Simulation summary

Within r²SCAN+D3(BJ), TaSnSe₄ [P2/m] is found to have a mean distance from the Sn site to its 6 nearest neighbours of 2.742 Å.
Within PBEsol, ordered Ge₀.₇₅Sn₀.₂₅O₂ [P2/m] is found to have a mean distance from the Sn site to its 6 nearest neighbours of 2.038 Å.
Sn2SeTe3 [Pm] was studied in r²SCAN, where its mean distance from the Sn site to its 6 nearest neighbours equals 3.062 Å.
Within PBE, SnGeO3 [C2/c] is found to have a mean distance from the Sn site to its 6 nearest neighbours of 2.578 Å.
Within PBEsol, ordered Sn₀.₅Si₀.₅O₂ [P2₁/c] is found to have a mean distance from the Sn site to its 6 nearest neighbours of 2.048 Å.
Within PBE+D3(BJ), Sn4S3Se3Te2 [Pm] is found to have a mean distance from the Sn site to its 6 nearest neighbours of 2.744 Å.
Within PBE+D3(BJ), TaSnS₂Se₂ [C2/m] is found to have a mean distance from the Sn site to its 6 nearest neighbours of 2.712 Å.
SnPtSe₄ [P2/m] was studied in r²SCAN+D3(BJ), where its mean distance from the Sn site to its 6 nearest neighbours equals 2.695 Å.
ZrSnCl₈ [P2] was studied in PBE+D3(BJ), where its mean distance from the Sn site to its 6 nearest neighbours equals 2.495 Å.
Within PBE+D3(BJ), HfSnS₄ [C2/m] is found to have a mean distance from the Sn site to its 6 nearest neighbours of 2.580 Å.
ordered Sn₀.₂₅Si₀.₇₅O₂ [P2/m] was studied in PBEsol, where its mean distance from the Sn site to its 6 nearest neighbours equals 2.019 Å.
SnPtS₄ [P2/m] was studied in PBE+D3(BJ), where its mean distance from the Sn site to its 6 nearest neighbours equals 2.571 Å.
Ba₂SnRuO₆ [C2/m] was studied in PBE, where its mean distance from the Sn site to its 6 nearest neighbours equals 2.144 Å.
Within rev-vdW-DF2, SnPtTe4 [P2/m] is found to have a mean distance from the Sn site to its 6 nearest neighbours of 3.009 Å.
HfSnGe₂O₈ [Cm] was studied in PBE, where its mean distance from the Sn site to its 6 nearest neighbours equals 2.080 Å.
Within PBEsol, Sr₂HfSnN₄ [C2/m] is found to have a mean distance from the Sn site to its 6 nearest neighbours of 2.301 Å.
Within PBEsol, Sn₇Se₆Te [C2/m] is found to have a mean distance from the Sn site to its 6 nearest neighbours of 3.000 Å.
Within rev-vdW-DF2, SnMo₃Se₂Te₆ [Cm] is found to have a mean distance from the Sn site to its 6 nearest neighbours of 2.941 Å.
Within rVV10, ordered SnS₀.₅Se₀.₅Te [Cm] is found to have a mean distance from the Sn site to its 6 nearest neighbours of 3.098 Å.
Within rVV10, HfSnSe2Te2 [P2/m] is found to have a mean distance from the Sn site to its 6 nearest neighbours of 2.959 Å.
Within PBE+D3(BJ), SnW₃Se₆Te₂ [Pm] is found to have a mean distance from the Sn site to its 6 nearest neighbours of 2.750 Å.
Within PBE+D3(BJ), SnPtS₂Se₂ [C2/m] is found to have a mean distance from the Sn site to its 6 nearest neighbours of 2.629 Å.
Within r²SCAN+D3(BJ), SnCl4 [P2/c] is found to have a mean distance from the Sn site to its 6 nearest neighbours of 2.475 Å.
Mg₅SnO₆ [C2/m] was studied in PBE, where its mean distance from the Sn site to its 6 nearest neighbours equals 2.418 Å.